## Ca2Rh3Zn (#166)
rVV10 results
calculated VBM–CBM gap: 0.00 eV

## AgCuCdGeSeS3 (#1)
SOGGA results
energy relative to the composition-weighted average of AgCuCdGeSe4 and AgCuCdGeS4 in their I-4 forms: 2.140 meV/atom

## LaRuRhAs2 (#119)
WC results
DOS near EF (about ±0.2 eV): 0.558 states/eV per atom

## CdTl2SiSe4 (#121)
DFT (PBEsol) results
remark: doubtful
mean electronic dielectric constant ε∞: 9.692
mean long-wavelength refractive index: 3.113

## iron orthoniobate (FeNbO4) (#22)
rev-vdW-DF2 results
remark: doubtful: it includes the strain energy of another functional's geometry
formation energy from the elements: -2.11 eV/atom

## Hf2PbSiO8 (#35), lattice fixed to that of Hf2SnSiO8
r2SCAN50 results
calculated VBM–CBM gap: 6.76 eV

## MoNi2Cu (#123)
HSE06 hybrid DFT results
DOS near EF (about ±0.2 eV): 0.406 states/eV per atom

## Sc3AuGa3Si2 (#189)
PET-OMat-S (machine-learned potential) results
c44: 42.83 GPa
Poisson's ratio (Voigt–Reuss–Hill average): 0.382
isotropic aggregate VP: 4.401 km/s
polycrystalline shear wave velocity: 1.921 km/s
Debye characteristic temperature from elastic data: 247.4 K